crystal  space group  case  theory  ionization energy [eV]
BaTiO3  Amm2  (010) surface, ending in half a plane of O over BaTiO, from the bulk band edges  HSE06  6.91